When MoON (Pmn2₁, no. 31) is calculated with G0W0 from r2SCAN, the lifetime of electrons at 2 eV by G0W0 is 2.0 fs, the inelastic mean free path of electrons at 2 eV by G0W0 is 0.6 nm, the inelastic mean free path of electrons at 5 eV by G0W0 is 0.5 nm, the lifetime of holes at 2 eV by G0W0 is 6.3 fs and the inelastic mean free path of holes at 2 eV by G0W0 is 2.1 nm.

We ran r2SCAN on SiTeS (P3₂21, no. 154) and found that its theoretical band gap is 2.17 eV.

When GeSi₈C₉ (Imm2, no. 44) is calculated with r2SCAN, the shear modulus is 198 GPa and the Young's modulus is 458 GPa.

We ran HSE06 on InTeI (P3m1, no. 156) and found that its theoretical band gap is 1.80 eV.

When a CaZrTa₂O₂N₄(011) slab (P1, no. 1) is calculated with r2SCAN, the surface energy is 1.57 J/m².

We ran r2SCAN on TiTaNb₄Sn₂ (P4̄m2, no. 115) and found that its net moment is 0.00 μB per atom.

We ran r2SCAN+U on KCuRh₂O₄ (P3̄m1, no. 164) and found that its volume is 12.2 Å³ per atom.

When nickel(IV) oxide (NiO₂) (Pnnm, no. 58) is calculated with r2SCAN+U, the largest atomic moment is 1.66 μB, the magnetisation is 0.00 T and the lead of parallel spins over the best other order is -22 meV per magnetic atom.